Calculated properties

As impurity in strained Si(001) under Al (ε = −4%, Δμ_Al = −0.33 eV) by r2SCAN → surface energy 1.34 J/m², clearing potential -0.526 eV, distance to a phase boundary 0.20 eV, segregation energy -1.53 eV